First-principles data

Within GGA-PBEsol, Ba$_{2}$Mn$_{2}$Sb$_{2}$O (space group P6$_{3}$/mmc) (ε$_{biax}$ = +2% in the (0001) plane) is found to have a strain normal to the (0001) plane of -1.628 %.
Within GGA-PBEsol, CrWN$_{2}$ (space group P-6m2) (ε$_{biax}$ = -0.5% in the (0001) plane) (remark: doubtful) is found to have a strain normal to the (0001) plane of 0.200 %.
2H-WSe$_{2}$ (space group P6$_{3}$/mmc) (ε$_{biax}$ = -0.5% in the (0001) plane) was studied in PBE+D3(BJ), where its strain normal to the (0001) plane equals 0.202 %.
InAlN2 (space group P3m1) (+1% biaxial strain in the (0001) plane) was studied in GGA-PBEsol, where its strain normal to the (0001) plane equals -0.589 %.